First-principles data

We ran GGA-PBEsol on a (100)-cut slab of Nb₂In₅ (thickness ≈ 10 Å, Zn substituted for the outermost In) and found that its work function is 4.2 eV.
When the (100) surface of Pd7Au3 [C2/m] (14.0 Å film) is calculated with GGA-PBEsol, the work function is 5.2 eV.
When the P_O defect in a sheet of OsTlOCl₄ (substituted fraction x = 1/4) is calculated with HSE12s+SOC, the work function is 7.0 eV.
When a (110)-cut slab of Ba₅Mg₄Ga (~9 Å thick ({110} of the parent cubic lattice), outermost Ga replaced by Sn) is calculated with r²SCAN, the work function is 2.6 eV.
We ran r2SCAN+SOC on the (010) face of Zr₂Mo₃Si₄ [P2₁/c] (slab thickness = 6.7 Å) and found that its work function is 3.7 eV.
When the (100) face of Mg₃Ag₃Zn₂ [Immm] (slab thickness = 8.3 Å) is calculated with r²SCAN, the work function is 3.7 eV.
When the (110) surface of Mo4Rh5Zn [P4/mmm] (5.8 Å film) is calculated with WC, the work function is 4.4 eV.
When the (112̄0) face of Rh₃NiGa₂ [P3̄m1] (slab thickness = 8.4 Å) is calculated with GGA-PBEsol, the work function is 4.9 eV.
When the (100) face of La₅SiTe₄ [I4/m] (slab thickness = 10.0 Å) is calculated with HSE, the work function is 2.7 eV.
When the (001) surface of Ta3Mo [P21/m] (11.0 Å film) is calculated with rev-vdW-DF2, the work function is 4.2 eV.
When the (112̄0) face of SrMg₂Rh [R3m] (slab thickness = 6.9 Å) is calculated with HSE, the work function is 3.1 eV.
When the (100) face of SrRuIrGa₂ [I4̄m2] (slab thickness = 10.6 Å) is calculated with HSE03, the work function is 3.9 eV.
We ran vdW-DF on the (100) surface of ScFeGe [I4/mmm] (7.8 Å film) and found that its work function is 3.6 eV.
When the (001) face of BaSrGe₃ [Cmcm] (slab thickness = 6.3 Å) is calculated with HSE, the work function is 3.2 eV.
We ran r2SCAN+rVV10 on the (100) face of YGe [Pnma] (slab thickness = 11.8 Å) and found that its work function is 2.5 eV.
We ran r²SCAN on the (110) face of FeCo₂Ni₂ [I4mm] (slab thickness = 7.0 Å) and found that its work function is 4.5 eV.
We ran GGA-PBEsol on the (001) face of Cr₂Rh₃ [I4/mmm] (slab thickness = 9.1 Å) and found that its work function is 4.7 eV.
We ran HISS on the (100) face of CoPt₂ [I4/mmm] (slab thickness = 6.7 Å) (remark: doubtful) and found that its work function is 4.6 eV.
We ran GGA-PBEsol on the (11-20) surface of YPtP [P-6m2] (12.2 Å film) and found that its work function is 4.1 eV.
We ran r²SCAN on the (112̄0) face of LiZrSe₂ [P3̄m1] (slab thickness = 11.0 Å) and found that its work function is 4.3 eV.
We ran MS0 on the (100) face of Mg₂YIn₃ [Cmmm] (slab thickness = 4.5 Å) and found that its work function is 3.6 eV.
We ran GAM on the (100) face of In₂MnTeO₈ [Cmmm] (slab thickness = 9.9 Å) and found that its work function is 6.9 eV.
When a (100) film of NbPd8 (about 8 Å thick ({110} on the underlying cubic axes)) is calculated with HSE, the work function is 4.7 eV.
When the (110) face of YScInAl [F4̄3m] (slab thickness = 5.0 Å) is calculated with r2SCAN+SOC, the work function is 3.4 eV.
When N substituting for O (site 2 of 2) in a sheet of ScOI (1 in 8) is calculated with r²SCAN (remark: doubtful), the work function is 6.3 eV.
We ran HSE on Sb substituting for Se (site 1 of 2) in a sheet of ReSeTe (1 in 12) (remark: doubtful: the k-mesh, or the interpolation on it, may be too coarse) and found that its work function is 4.9 eV.
When the v_Fe× defect in a sheet of FePd₂O₆ (36 atoms/cell) is calculated with TM, the work function is 7.3 eV.
When the (001) face of Ba₄PdAu [C2/c] (slab thickness = 12.7 Å) is calculated with HISS, the work function is 2.4 eV.
We ran LDA on the (001) face of PtPd₈Sn₂ [Immm] (slab thickness = 17.8 Å) and found that its work function is 5.0 eV.
When the (100) surface of FePtNi2 [I4/mmm] (5.5 Å film) is calculated with r²SCAN, the work function is 4.8 eV.
We ran GGA-PBEsol on the (11-20) surface of Mg2LaAs2 [P-3m1] (10.9 Å film) and found that its work function is 3.1 eV.
We ran GGA-PBEsol on the (001) surface of Rh4InSe8 [F-43m] (5.3 Å film) and found that its work function is 4.9 eV.